{"compound": "Ta6NbWC8", "space_group": "Immm, No. 71", "system": "neutral Nb-on-Ta antisite (site 2 of 3), 32-atom supercell", "method": "DFT (PBEsol)", "near-Fermi-level density of states (DOS, window half-width ≈ 0.4 eV) [states/eV per atom]": 0.340}
{"compound": "hexagonal GST-147", "system": "Ge-site Co, 1 out of 4", "method": "r²SCAN+rVV10", "substitution energy E_sub [eV]": 0.62}
{"compound": "MgMo2Si2", "space_group": "P4/mbm", "system": "W substituting for Mo, 1 in 12", "method": "r2SCAN meta-GGA", "unit-cell edge length a [Å]": 6.605, "lattice parameter c [Å]": 3.324, "average of the 6 shortest interatomic distances from the doping site [Å]": 2.562, "volume change per atom [%]": -0.006}
{"compound": "indium vanadate", "space_group": "Cmcm, No. 63", "system": "vanadium-site Zn, 1 out of 6", "method": "SOGGA", "remark": "doubtful: it includes the strain energy of another functional's geometry", "substitution energy E_sub [eV]": 10.00}